First-principles data

When interstitial H in amorphous InGaZnO4 of low density (4.75 g/cm³) (168-atom sample no. 6, Fermi level at the conduction band minimum, against ½H2) is calculated with HSE06 (remark: a learned potential made the glass; not checked against measurements), the formation energy of the most favorable site in the +1 charge state is -0.96 eV and the E_form at the most stable site (q = -1, hydride only for q = -1) is 0.05 eV.
We ran HSE06-D3//r2SCAN+rVV10 on adsorbed F2 on 4H-SiC(0001):OH with every surface Si site bearing one OH (coverage 1.02 per nm², reacted: split into F (on Si) and HF (with H from the surface, unbound), 1 F-F bond opened) (remark: not checked against measurements; an idealized termination; other products may be lower) and found that its ΔE_ads, reactive, from the gas phase (exothermic < 0) is -4.04 eV.
When thermal ALD of Mo on Mo(110) from MoBr4, then H2 (doses: 10 Pa for 2 s then 100 Pa for 10 s, with 5 s purges) is calculated with a mean-field microkinetic model on optB88-vdW//rev-vdW-DF2 (worse than guessing on published processes) (remark: this model missed its lab check; no growth of Mo; that may be false, as this functional puts deposition too far uphill), the net Mo GPC at 200 °C is 0.00 atoms/nm², the net Mo GPC at 300 °C is 0.00 atoms/nm² and the net Mo GPC at 400 °C is 0.024 atoms/nm².
When Rh(CH2CHCH2)3* on Rh(111) is calculated with rev-vdW-DF2, the smallest bond length between C of the adsorbate and Rh of the surface is 2.17 Å, the length of the longest Rh-C bond within the adsorbed species is 2.45 Å and the maximum C-C bond length within the adsorbate is 1.46 Å.
When wurtzite-structure AlN containing 4.17 at.% lithium and 4.17 at.% phosphorus relative to total cations (zero pressure, one Al44Li2P2N48 SQS) is calculated with r²SCAN, the static dielectric tensor component ε11 = ε22 at constant strain (3 ∥ c) is 8.07 and the ε33^S (static) is 9.60.
When BAs (F-43m) (under uniaxial tension along [111], all other stress components relaxed) is calculated with r²SCAN, the stored elastic energy at 1% elongation is 1.5 meV/atom, the stored elastic energy at 2.5% elongation is 8.8 meV/atom, the stored elastic energy at 5% elongation is 33.4 meV/atom, the stored elastic energy at 7.5% elongation is 71.2 meV/atom, the stored elastic energy at 10% elongation is 119.5 meV/atom and the stored elastic energy at 12.5% elongation is 174.9 meV/atom.
When polar orthorhombic (Pca21) HfO2 with Y on 12.5% of the cation sites and compensating vacancies on 3.12% of the O sites (stress-free, one quasi-random Hf28Y4O62 cell, uniform polarization reversal with oxygen crossing the cation planes, through Pbcm) is calculated with LDA (remark: not checked against measurements), the ferroelectric switching barrier is 177.4 meV per formula unit, the energy offset of the reversed-polarization state from the starting state, without dopant migration is 20.1 meV per formula unit and the Ps along c (ΔP/2) is 70.9 μC/cm².
We ran RPBE//rev-vdW-DF2 on the reaction H2* + F* → HF* + H* on Si-terminated MnP-type RhSi(011) (axes b < a < c) (remark: not checked against measurements) and found that its reaction energy with each species adsorbed separately is 1.05 eV.
When a Zr-for-Mo substitution (ZrMo) in tetragonal MoSi2 is calculated with PBEsol (remark: not checked against measurements), the defect relaxation volume is 7.8 Å³, the rate of change of formation energy with (001) in-plane biaxial tensile strain is -107 meV/% and the slope of defect formation energy vs. axial tensile strain, uniaxial stress in the [100] direction is -40 meV/%.
We ran HSE06 on V_O near the interfaces of SiO2 on the two polar faces of 4H-SiC (depth 0.9 Å from interface 1 into amorphous SiO2, 4H-SiC Si face (0001), site bonded to 2 Si) (remark: one site in one model; this method missed its lab check) and found that its disproportionation energy U_eff for 2 D^q → D^(q+1) + D^(q−1), q = +1 is -1.19 eV.
We ran PBEsol + Landauer transport on the [1-210]-tilt symmetric grain boundary on (20-25) in hcp-Re (remark: the same calculation in r2SCAN missed its lab check; a lower structure may exist) and found that its RA product is 0.844 fΩ m², its average probability of electron reflection is 53.9 % and its areal Landauer conductance is 0.6387 ×10¹⁵ S/m².
We ran r²SCAN on Al interstitial in a-Ga2O3 (q = +1 e, averaged over the simulation cells) (remark: a learned potential made the glass; charge or spin leaves the guest in some cells) and found that its Q_Bader(Al) at the initial minimum of the migration path is 2.58 e, its total spin magnetic moment at the initial NEB endpoint is 0 μB, its nearest-neighbour distance of Al in the initial state of migration is 1.77 Å and its host strain energy at the start of the migration path is 7.38 eV.
We ran r²SCAN on Mg on Si's site next to a vacancy of O in alpha-quartz SiO2 (P3221) (in its lowest form at each charge) (remark: its two charges lie on unlike sites or axes; not checked against measurements) and found that its ε(-1/-2) − Ev is 4.46 eV, its rate of change with pressure of ET − EV for the (-1/-2) level is -30 meV/GPa and its pressure coefficient of the depth of the (-1/-2) charge transition level below the conduction band edge is 124 meV/GPa.
When AlMe2Cl adsorbed on Si(111) with one Cl on each top Si atom (coverage 0.87 × 10¹⁴ cm⁻², molecular state) is calculated with RPA+rSE@PBEsol//r2SCAN+rVV10 (remark: not checked against measurements; counts from the monomer, though the vapour can be largely dimers), the energy of adsorption, negative when adsorption is favorable is -0.37 eV.
We ran r²SCAN on substitutional Cd solute on the Zr site at the (0001) deformation fault (I2) in Zr (P63/mmc) (remark: not checked against measurements) and found that its ΔE_seg (site adjacent to the fault plane, nearest position, negative = segregation favored) is -0.163 eV and its E_seg at the most stable site near the fault, negative for binding is -0.182 eV.
When an isolated neutral Li–Pd atom pair (lowest-energy state found, zero impact parameter, as a function of c.m. collision energy) is calculated with scalar-relativistic MP2 (remark: not checked against measurements), the distance of closest approach r0 at E = 1 eV is 1.530 Å, the distance of closest approach r0 at E = 3 eV is 1.385 Å, the distance of closest approach r0 at E = 10 eV is 1.160 Å, the distance of closest approach r0 at E = 30 eV is 0.946 Å, the distance of closest approach r0 at E = 100 eV is 0.704 Å and the distance of closest approach r0 at E = 300 eV is 0.500 Å.